* SiH3SiH2 on F/Mo(321) at an F precoverage of 10.8 atoms/nm², A = 1.11 nm²: rev-vdW-DF2 (remark: this method missed its lab check on clean surfaces; an adsorbed state may be short-lived; an adsorbate has partly split) coverage-induced change in adsorption energy from the clean surface (positive if weaker) 2.44 eV
* diffusion of the pair of substitutional Zn and a vacancy on Ni sites in bulk CsCl-type NiAl: GGA-PBEsol (remark: not checked against measurements) migration energy barrier 2.68 eV
* splitting of surface-bound SiH4 into adsorbed SiH3 and one hydrogen adatom on the silicon-terminated (112) face of tetragonal WSi2 precovered with 16.9 fluorine atoms per square nanometer, A = 1.24 nm²: harmonic transition-state theory on RPBE//rev-vdW-DF2 (remark: the surface itself rearranges; the layer rearranges into a lower form than its reference; the layer rearranges into a higher form than its reference, and a lower one may exist; the layer has a lower arrangement that the search missed; may include a further rebuilding of the surface) base-10 logarithm of the per-site reverse rate constant in s⁻¹ at 300 °C and unit coverages -0.5
* the aqueous oxidation of the Si-Si bond of SiF3-SiH2SiH3 (a cluster model of silicon) by H2O2, 3 further explicit waters, etchant at 1 mol/L, multistep oxidation: ωB97M-V/SMD//B3LYP-D4 (remark: this method missed its lab check) effective activation Gibbs energy at 25 °C (maximum rise above the lowest preceding minimum, reactants included) 58.5 kJ/mol, log10 of the Eyring rate constant per bond (s⁻¹) at 25 °C and 1 M etchant 2.5, dilute-limit log k at 25 °C (k = second-order Eyring rate constant per bond in M⁻¹ s⁻¹) 2.5
* a-Al2O3 with F (reconstructed), one impact of a neutral 5 eV H atom, normal incidence, aimed 0.1 Å from the highest Al atom, on a line passing 0.84 Å from an F 1.3 Å above the top and 0.10 Å from an Al at the top, slab at 0 K, depths below the host's highest atom, negative above it: r2SCAN molecular dynamics (remark: one trajectory, not a mean; a learned potential made the glass) total kinetic energy of the slab atoms after 12.2 fs 0.38 eV, total kinetic energy of the slab atoms after 14.7 fs 0.41 eV, total kinetic energy of the slab atoms after 19.2 fs 0.30 eV, total kinetic energy of the slab atoms after 23.8 fs 0.32 eV, total kinetic energy of the slab atoms after 26.1 fs 0.36 eV, total kinetic energy of the slab atoms after 30.5 fs 0.44 eV
* a-Nb2O5, reaction Nb-O + H2S → Nb-SH + H-O of one molecule with one Nb-O bond, 2 typical bonds, averaged: r2SCAN+rVV10 (remark: barely checked against measurements; a learned potential made the glass; probably about 0.2 eV too low, to judge by coupled cluster on molecules; the search is unsure in glasses with a metal; many such bonds gave no path; the molecule may have easier ways to react; at some sites the attacked bond doesn't fully break) TS energy (relative to the isolated molecule and bare glass) 0.85 eV
* rutile TiO2/HfO2 (101) superlattice, monoclinic Pc, 1:3 cation planes per period, zero-stress geometry: r2SCAN+rVV10 (remark: not checked against measurements) CN_eff(Hf) 6, largest deviation of Hf from its ideal lattice site 0.09 angstrom, largest deviation of O from its ideal lattice site 0.13 angstrom
* MFM capacitor at V = 0 (film: Pca21 Hf0.5Zr0.5O2 (001), both electrodes: W (111)), single-domain cation-ordered film of 8 cation layers, sharp interfaces, bcc W electrodes strained to the film lattice, P relative to cubic fluorite: RPBE on r2SCAN+rVV10 geometries (remark: the same calculation in r2SCAN+rVV10 missed its lab check; the electrode is strained by up to 6.7%; includes any change in the interface's bonding) change in electron Schottky barrier height on polarization reversal (P away from minus toward the electrode) -0.90 eV
* O vacancy with added 2 F near the interface of SiO2 on Si0.75Ge0.25(001) strained to Si, 0.3 Å from interface 1 on the Si0.75Ge0.25 side: TASK (remark: one site in one model; one charge is only metastable; includes a wider rearrangement of the stack; the same calculation in HSE06 missed its lab check) Fermi level position above the Si0.75Ge0.25 VBM where the stable charge state changes between +2 and +1 -0.30 eV, Fermi level position above the Si0.75Ge0.25 VBM where the stable charge state changes between +2 and 0 -1.22 eV, Fermi level position above the Si0.75Ge0.25 VBM where the stable charge state changes between +1 and 0 -2.13 eV
* α-cristobalite SiO2(101) at a surface fluorine density of 4.9 nm⁻², ligand transfer F* + SiBr(CH3)3 → Br* + SiF(CH3)3, which hands Br to a top Si atom (originally bonded to 3 O and 1 F), cell area 1.63 nm²: r2SCAN+rVV10 Bader charge of the reacting F atom at the transition state -0.92 e, Bader charge of the reacting Br atom at the transition state -0.66 e
* excess Mg atom in non-crystalline TaN, atom relaxed after insertion at the largest voids, unweighted mean over sites: r²SCAN (remark: this method missed its lab check; a learned potential made the glass; an estimate, as the glass settled further at some sites; some hops end in hardly any well; single hops understate the barrier to diffusion) solution energy at the transition state of the lowest-barrier hop (bulk Mg reference) 2.20 eV
* GaAlSb2 (P-4m2), Cu-for-Ga substitution, ordered phase of the alloy: r2SCAN+rVV10 with HSE06 band edges (remark: spin-orbit coupling matters here, and is left out; less sure for a partly filled d or f shell; this method missed its lab check) transition level ε(-1/-2) measured from the VBM 0.40 eV, transition level ε(-1/-2) measured down from the CBM 0.69 eV